We ran PET-MAD-S 1.6 (machine-learned potential) on BaSrF2Cl2 in R-3m and found that its atomic volume is 25.6 Å^3/atom.
When Ge3Si in P-4m2 (-2% biaxial strain in the (100) plane) is calculated with Tersoff (force field), the atomic volume is 21.3 Å^3/atom.
We ran PBEsol on NdZn2Si2 in I4/mmm and found that its atomic volume is 17.3 Å^3/atom.
When Mn2Re2O7 in I41/amd is calculated with PBE+U, the atomic volume is 12.1 Å^3/atom.